DFT results

When Pm-3m SmRh(110) on F-43m ZnTe(110) is calculated with r²SCAN+rVV10, the minimum interfacial distance is 2.44 Å and the interface dipole potential is -0.72 eV.

When MoSi₂ (110) [I4/mmm] on top of Fe₂O₃ (0001) [R-3c] is calculated with r²SCAN+rVV10, the minimum interfacial distance is 1.73 Å and the interface dipole potential is 0.53 eV.